The reaction Si-O + HCl → Si-Cl + H-O of one molecule with one Si-O bond in carbon-doped oxide (SiCOH) with one CH3 per Si (amorphous Si₂₂C₂₂O₃₃H₆₆ model) (site selected as typical, Si–O distance 1.63 Å, first shell of 3 O and 1 C for the attacked Si and 2 Si for the leaving O, Si–O–Si = 145°) was studied in transition-state theory on r2SCAN+rVV10 (remark: not checked against measurements; the glass is a bond-switching model; rough, as the saddle's unstable mode wasn't resolved; no tunnelling or back reaction), where its log10 of the frequency factor in s⁻¹ at 25 °C, zero-point term included equals 10.9, its log10 of the first-order rate constant in s⁻¹ at 400 °C for a molecule adjacent to the bond equals -1.9, its decadic logarithm of the rate in s⁻¹, normalised per bond, with the dissolved molecules in equilibrium with 1 bar of gas at 400 °C equals -5.2, its log10 of the frequency factor in s⁻¹ at 400 °C, zero-point term included equals 11.4, its log10 of the first-order rate constant in s⁻¹ at 900 °C for a molecule adjacent to the bond equals 3.9 and its decadic logarithm of the rate in s⁻¹, normalised per bond, with the dissolved molecules in equilibrium with 1 bar of gas at 900 °C equals -0.7.

RuO4 adsorbed on a full inhibitor layer of 1,2,4-triazole (bound by triazole → C2H2N3* + ½ H2; 5.6 per nm²) on bare TiN(100) surface (1.78 nm² supercell) was studied in transition-state theory on rev-vdW-DF2//r2SCAN+rVV10 (remark: not checked against measurements; with estimated vibrations), where its Arrhenius activation energy of molecular desorption at 250 °C equals 0.28 eV, its log10[k_des,mol (s⁻¹)] at 150 °C equals 12.0, its log10[k_des,mol (s⁻¹)] at 250 °C equals 12.7 and its log10[k_des,mol (s⁻¹)] at 350 °C equals 13.1.

Within r2SCAN+rVV10, Ta(NMe2)5 adsorbed on α-cristobalite SiO2(101) with 2.4 OSiMe3 and 2.4 OH per nm² (coverage 0.61 per nm², intact) (remark: one of several forms of this termination) is found to have a smallest interatomic distance between non-bonded adsorbate H and surface H atoms of 2.10 Å and a largest Ta-N bond length change, adsorbed minus free molecule of 0.017 Å.

Within transition-state theory on RPBE//r2SCAN+rVV10, the reaction SiH2Cl2(g) → SiHCl2* + H* (dissociative adsorption) at the two atoms of one dimer (bare Ge and bare Ge) on clean 2×1 surface of pseudomorphic Si₀.₇₅Ge₀.₂₅(001) with the Si in-plane lattice parameter (in-plane strain −1.0%) (2.36 nm² surface cell) (remark: r2SCAN+rVV10 missed its lab check on barriers; one random arrangement of the alloy) is found to have a log rate (base 10, s⁻¹ per free site) with the gas at 1 Torr as the initial state, at 400 °C of -5.2, a log rate (base 10, s⁻¹ per free site) with the gas at 1 Torr as the initial state, at 600 °C of -3.6, a log rate (base 10, s⁻¹ per free site) with the gas at 1 Torr as the initial state, at 800 °C of -2.6 and a log rate (base 10, s⁻¹ per free site) with the gas at 1 Torr as the initial state, at 1000 °C of -1.8.